Computed values

## Au2F8Mg (C2/m, No. 12)
HSE06+D3(BJ) results
remark: doubtful: the cell is unstable against strain in DFT
K_0: 31 GPa

## Lu2Se4Sr (Fd-3m, No. 227)
hybrid DFT (HSE06) results
calculated minimum direct band gap: 3.295 eV

## Se2SnTe2Zr (P2/m, No. 10)
r2SCAN+rVV10 results
average of the 6 shortest interatomic distances from the Sn site: 2.877 Å

## ordered Ga0.6Al0.4As0.4Sb0.6 (R3m, No. 160)
DFT (PBEsol) results
second-order elastic constant C33: 117.9 GPa
second-order elastic constant C44: 30.09 GPa
Poisson's ratio (Hill): 0.256
Vickers hardness (empirical model): 5.190 GPa
polycrystalline longitudinal sound velocity: 4.609 km s⁻¹
aggregate shear-wave velocity V_S: 2.639 km s⁻¹

## Cd2O4Rb2Sr (C2/m, No. 12)
DFT (r2SCAN) results
average of the 6 shortest interatomic distances from the Sr site: 2.564 Å

## HfZr3P2 (I4mm)
PET-OMAD-S (machine-learned potential) results
mean atomic volume: 17.8 A^3/atom

## CuPd2Sn4 (R-3m, No. 166), P = 4 GPa
DFT (r2SCAN) results
DOS within ~0.2 eV of E_F: 0.331 states/eV per atom

## ordered Pt5Sn0.5Ge0.5 (P-1, No. 2)
vdW-DF3-opt2 results
DOS within ~0.4 eV of E_F: 0.830 states/eV per atom
energy relative to the composition-weighted average of Pt5Ge and Pt5Sn in their C2/m forms: 15.74 meV atom⁻¹

## InMgPtRh (F-43m, No. 216)
hybrid DFT (HSE06) results
remark: without LO-TO splitting
ω_max(Γ): 276 cm-1

## ordered Hf1.5Ti0.5MoPt (I4mm, No. 107)
MACE-MPA-0 (machine-learned potential) results
formation energy from the elements: -0.64 eV per atom

## ordered Ga0.5Al0.5N (P4/mmm, No. 123), (100)-plane biaxial strain: -1%
PET-MAD-S 1.6 (machine-learned potential) results
mean atomic volume: 8.7 A^3/atom

## Ni8PdPt (P4/m, No. 83)
PBEsol+DMFT results
largest screened d-shell local moment in the paramagnetic phase: 0.384 Bohr magnetons
largest unscreened (instantaneous) d-shell local moment: 1.048 Bohr magnetons
quasiparticle mass enhancement 1/Z: 2.287

## B2NAs (P-4m2), at 5 GPa
DFT (PBEsol) results
mean atomic volume: 9.2 A^3/atom

## AsCuLi2 (P63/mmc, No. 194)
PET-OMat-S (machine-learned potential) results
formation energy from the elements: -0.52 eV per atom

## AlCuNiZr (F-43m, No. 216)
DFT (PBEsol) results
mean atomic volume: 14.3 A^3/atom

## Mg4MnSe2Te3 (Imm2, No. 44)
r2SCAN+rVV10 results
remark: not the ground state
maximum local spin moment: 4.561 Bohr magnetons